First-principles data

## amorphous In-Zn oxide (In:Zn = 2:1), O atom (bonded to 4 In; 4.00 Å from the defect) at interstitial H (charge -1; as a hydroxyl; nearest metals In at 2.6 Å, Zn at 2.7 Å, In at 2.7 Å, In at 2.7 Å and Zn at 2.8 Å)
r²SCAN results
remark: such values missed their lab check; a learned potential made the glass; it may ionize in a larger cell; metals trap two of the electrons, and in HSE06 such forms are almost never as stable as charge +1
electric quadrupole coupling constant C_Q of the O-17 nucleus: -2.29 MHz
electric-field-gradient (EFG) asymmetry η: 0.79

## amorphous 3:2:1 indium-gallium-zinc oxide, O atom (neighbours In at 2.04 Å (which has 5 O), In at 2.07 Å (4 O), In at 2.25 Å (4 O); 3.54 Å from the defect) at an O vacancy (charge 0; the missing O was bonded to 2 In and 1 Ga; nearest metals In at 1.8 Å, In at 2.3 Å, Ga at 2.6 Å, Ga at 3.0 Å and Ga at 3.3 Å)
HSE06 on r2SCAN geometries results
remark: such values missed their lab check; a learned potential made the glass; it may ionize in a larger cell
electric quadrupole coupling constant C_Q of the O-17 nucleus: 6.05 MHz
electric-field-gradient (EFG) asymmetry η: 0.58

## amorphous 5:1:6 indium-gallium-zinc oxide, O atom (bonded to 2 In and 2 Zn; 3.69 Å from the defect) at an O vacancy holding one H (charge -1; as H on metal; the missing O was bonded to 3 In; nearest metals In at 1.9 Å, In at 2.2 Å, In at 2.4 Å, In at 2.5 Å and Ga at 3.6 Å)
r²SCAN results
remark: such values missed their lab check; a learned potential made the glass; it may ionize in a larger cell; metals trap two of the electrons, and in HSE06 such forms are almost never as stable as charge +1; includes a lasting rearrangement of the glass
electric quadrupole coupling constant C_Q of the O-17 nucleus: -2.17 MHz
electric-field-gradient (EFG) asymmetry η: 0.23

## low-density a-InGaZnO4 model with ρ = 4.75 g·cm⁻³, O atom (neighbours Ga at 1.84 Å (which has 3 O), Ga at 1.87 Å (4 O), In at 2.34 Å (5 O); 2.59 Å from the defect) at an O vacancy holding two H (charge 0; as two H on metals; the missing O was bonded to 2 In, 1 Ga and 1 Zn; nearest metals In at 2.0 Å, Ga at 2.3 Å, In at 2.5 Å, Zn at 2.5 Å and Zn at 3.4 Å)
LAK on r2SCAN geometries results
remark: such values missed their lab check; a learned potential made the glass
electric quadrupole coupling constant C_Q of the O-17 nucleus: 4.90 MHz
electric-field-gradient (EFG) asymmetry η: 0.38

## amorphous form of Ga2O3, O atom (bonded to 3 Ga; to 4 Ga without the defect; 3.35 Å from the defect) at interstitial H (charge +1; as a hydroxyl; nearest metals Ga at 2.5 Å, Ga at 2.6 Å, Ga at 2.6 Å, Ga at 3.2 Å and Ga at 3.3 Å)
r²SCAN results
remark: such values missed their lab check; a learned potential made the glass
electric quadrupole coupling constant C_Q of the O-17 nucleus: 3.37 MHz
electric-field-gradient (EFG) asymmetry η: 0.74

## amorphous 1:3:2 indium-gallium-zinc oxide, O atom (bonded to 3 In and 1 Ga; 3.64 Å from the defect) at interstitial H (charge +1; as a hydroxyl; nearest metals Zn at 2.5 Å, In at 2.7 Å, Zn at 2.8 Å, Ga at 3.0 Å and Zn at 3.0 Å)
LAK on r2SCAN geometries results
remark: such values missed their lab check; a learned potential made the glass; the sign means little, as η is near 1
electric quadrupole coupling constant C_Q of the O-17 nucleus: -2.48 MHz

## amorphous In-Zn oxide (In:Zn = 1:1), O atom (bonded to 1 In and 3 Zn; 2.73 Å from the defect) at an O vacancy (charge +2; the missing O was bonded to 1 In and 3 Zn; nearest metals Zn at 1.9 Å, In at 2.1 Å, Zn at 2.2 Å, Zn at 3.1 Å and Zn at 3.2 Å)
HSE06 on r2SCAN geometries results
remark: such values missed their lab check; a learned potential made the glass
electric quadrupole coupling constant C_Q of the O-17 nucleus: 2.85 MHz

## amorphous In-Ga-Zn oxide (In:Ga:Zn = 3:1:2), O atom (bonded to 1 In and 2 Zn; to 1 In and 3 Zn without the defect; 1.54 Å from the defect) at an O vacancy holding two H (charge +2; as one H on metal and a hydroxyl; the missing O was bonded to 1 In, 1 Ga and 2 Zn; nearest metals Zn at 1.7 Å, Ga at 2.0 Å, Zn at 2.1 Å, In at 3.0 Å and Ga at 3.4 Å)
LAK on r2SCAN geometries results
remark: such values missed their lab check; a learned potential made the glass; includes a lasting rearrangement of the glass
electric quadrupole coupling constant C_Q of the O-17 nucleus: 3.11 MHz

## amorphous 5:1:3 indium-gallium-zinc oxide, O atom (bonded to 3 In; 3.00 Å from the defect) (the higher in coupling of 2 such) at an O vacancy (charge 0; the missing O was bonded to 3 In and 1 Zn; nearest metals Zn at 1.6 Å, In at 2.0 Å, In at 2.2 Å, In at 2.4 Å and In at 3.6 Å)
r²SCAN results
remark: such values missed their lab check; a learned potential made the glass; it may ionize in a larger cell
electric quadrupole coupling constant C_Q of the O-17 nucleus: 4.67 MHz
electric-field-gradient (EFG) asymmetry η: 0.22

## amorphous 2:1:2 indium-gallium-zinc oxide, O atom (bonded to 1 In and 3 Zn; 3.33 Å from the defect) at an O vacancy holding two H (charge +2; as one H on metal and a hydroxyl; the missing O was bonded to 2 In and 2 Zn; nearest metals In at 2.2 Å, In at 2.6 Å, Zn at 2.7 Å, Zn at 3.0 Å and In at 3.8 Å)
HSE06 on r2SCAN geometries results
remark: such values missed their lab check; a learned potential made the glass; the structure isn't a minimum in HSE06
electric quadrupole coupling constant C_Q of the O-17 nucleus: -3.26 MHz

## amorphous 4:1:1 indium-gallium-zinc oxide, O atom (bonded to 2 In and 2 Ga at 1.95 to 2.28 Å), melt-quench model no. 1, without defects
r²SCAN results
remark: such values missed their lab check; a learned potential made the glass
electric quadrupole coupling constant C_Q of the O-17 nucleus: 1.95 MHz
electric-field-gradient (EFG) asymmetry η: 0.12

## a-InZnO (In:Zn = 1:3), O atom (bonded to 3 In and 1 Zn at 1.99 to 2.36 Å), melt-quench model no. 4, without defects
HSE06 on r2SCAN geometries results
remark: such values missed their lab check; a learned potential made the glass; the sign means little, as η is near 1
electric quadrupole coupling constant C_Q of the O-17 nucleus: -2.08 MHz